DFT results

trigonal YCrTaO6 (P-31c, #163) by r2SCAN+U shifted to the HSE06 gap => refractive index at 589 nm (across c) 2.31, refractive index at 589 nm (along c) 2.20
orthorhombic La2RhGe3 (Fmmm, #69) by DFT (r2SCAN) => interband ε2 (3 eV) 14, interband ε2 (5 eV) 9.7
tetragonal V5As4 (I4/m, #87) by DFT (r2SCAN) (remark: metallic, and in good metals electrons carry most of the heat) => bulk over shear modulus 1.38, longitudinal sound speed 5.22 km/s, transverse sound speed 3.17 km/s, mean sound speed 3.50 km/s, Debye temperature 418 K, minimum lattice thermal conductivity 1.0 W/(m K)
monoclinic C8H3NOS2 (P2_1/c, #14) by r2SCAN+rVV10 => hole mass (along a) 0.93 m_e